Si_Al defect near the interface between amorphous Al2O3 and the amorphous InGaZnO4 beneath it (0.9 Å into the amorphous Al2O3 from interface 1, at a site bonded to 4 O) was studied in HSE06 (remark: one site in one model; shallow levels aren't counted), where its lowest-formation-energy charge state across the whole amorphous InGaZnO4 band gap equals 1 e.